compound, space group, case, functional, result
the reactant complex of the gas-phase oxidative addition Ir(acac)(CO) + SiH2Cl2 → Ir(SiH2Cl)(acac)Cl(CO), -, singlet; acac: acetylacetonate, ωB97X-D3(BJ), entropy at 298 K and 1 bar relative to the separated reactants -172.3 J/(mol K); O-Si distance (additional bond between the two reactants) 2.40 Å; O-Si Mayer bond order (additional bond between the two reactants) 0.15; total Hirshfeld charge on the first reactant's atoms -0.10 e
alpha-Al2O3, "R-3c, rhombohedral", "carbon incorporated on the oxygen sublattice next to carbon incorporated on the oxygen sublattice, charge -1, C1 symmetry", DFT (r2SCAN), bond length C-C (at the defect) 1.617 Å; net spin moment 1 μB